DFT results

RPBE run on Ta_Al substitutional defect at the NiAl(110)/Ru(0001) coincidence-lattice interface, Γ = 1/0.93 atoms/nm², 8:15 interface supercell, twisted by 30°, Ru lattice strained -0.2% and -2.2% (remark: not checked against measurements; an idealized interface, with no sites tried inside the Ru) finished: solute binding energy at the most stable site relative to a substitutional site in bulk NiAl, negative if bound = -0.49 eV
DFT-r2SCAN run on Mo substituting for Ni at the Σ3 (111)[1-10] symmetric tilt grain boundary in CsCl-type NiAl, substituting for Ni 1.2 Å from the boundary plane, one solute atom per 0.57 nm² (remark: not checked against measurements) finished: impurity segregation energy with respect to a substitutional lattice site in bulk NiAl (negative if bound) = 0.55 eV